Calculations on a Cs₃KSn₄P₄(0001) slab (P6₃mc, #186) with DFT-r2SCAN (remark: may be polar) yield a surface energy per unit area of 0.63 J/m².
With HSE06, with the vacuum from r2SCAN, we obtain for a RaBa₃SrO(O₂)₄(001) slab (I4mm, #107) an ionisation energy (IE) of the most stable crystal face calculated with HSE06 of 5.17 eV.
Calculations on CaMg₄Zn (P6̄m2, #187) with revTPSS yield a magnetic moment per atom of 0.00 μB/atom.
With r2SCAN+rVV10, we obtain for Cs2AsTe3 (P21/c) a crystallographic density Dx of 4.76 g/cm³, an energy relative to competing phases of 3 meV per atom and a cohesive energy per atom of 2.79 eV atom⁻¹.
With DFT-r2SCAN, we obtain for AgGaSi₃H₂Br₃ (C2/m, #12) a crystallographic density Dx of 3.78 g/cm³, an energy relative to competing phases of 50 meV per atom and a cohesive energy per atom of 3.17 eV atom⁻¹.
Calculations on NaGeSiN₃ (P2₁, #4) with r2SCAN+rVV10 yield a crystallographic density Dx of 4.07 g/cm³, an energy relative to competing phases of 2 meV per atom and a cohesive energy per atom of 4.90 eV atom⁻¹.
Calculations on Ba₄MnO₆ (I4/mmm, #139) with DFT-r2SCAN yield an area-averaged γ of the equilibrium crystal shape (ECS) of 0.50 J/m², a percentage of total facet area from the dominant form in the equilibrium morphology of 53 %, a degree of flatness of the equilibrium particle shape of 1.6, an elongation of the crystal's equilibrium form of 1 and a ΔEf (5 nm particle) of -2.614 eV atom⁻¹.
Calculations on a HfTi₂N₃(011̄2) slab (P3̄m1, #164) (slab: large) with BEEF-vdW, on RPBE's structures yield an energy of adsorption Ead of hydrogen at the BEEF-vdW level of -0.33 eV.
With DFT-r2SCAN, we obtain for L12 Pt3Pb (Pm-3m) a shear modulus of elasticity of 47 GPa and an elastic modulus of 129 GPa.
Calculations on barite-type strontium tetrafluoroberyllate with DFT-HSE06 yield a calculated band-gap energy of 9.89 eV.
With DFT-r2SCAN, we obtain for the (110) surface of antiperovskite La3InO (Pm-3m) a surface energy per unit area of 1.10 J/m².
With DFT-HSE06, we obtain for Ba₂Sr₃Ca(BO₃)₄ (P2/m, #10) a mean atomic volume of 13.7 Å3/atom.